Simulation summary

- ordered Ta₃.₅Nb₀.₅Pt (Amm2): MACE-MPA-0 (machine-learned potential) Hill shear modulus 57.78 GPa, E_Hill 158.4 GPa, highest zone-center phonon frequency of the computed cell 184.1 1/cm, Nb₄Pt–Ta₄Pt mixing energy (Fmmm endmembers as reference) -0.792 meV per atom, Voigt-Reuss-Hill Poisson ratio ν_VRH 0.371, polycrystalline longitudinal sound velocity 4.130 km s⁻¹
- Sr₂HfPtO₆ (C2/m): GGA-PBEsol (remark: doubtful: two programs disagree under PBEsol) Hill shear modulus 54.55 GPa, E_Hill 148.6 GPa, Voigt-Reuss-Hill Poisson ratio ν_VRH 0.362, polycrystalline longitudinal sound velocity 5.488 km s⁻¹, polycrystalline transverse sound velocity 2.551 km s⁻¹, Debye temperature from elastic constants 365.9 K
- Al₃PAs₂ (I4̄m2): PET-OMat-S+D3(BJ) (machine-learned potential) Hill shear modulus 41.55 GPa, E_Hill 105.8 GPa, C11 142.1 GPa, C12 32.28 GPa, C13 59.34 GPa, C33 114.0 GPa
- Mg₂FeH₆ (dimagnesium iron hexahydride) (Fm3̄m): GGA-PBEsol Hill shear modulus 65.18 GPa, E_Hill 155.6 GPa, C11 173.7 GPa, C12 40.11 GPa, C44 64.13 GPa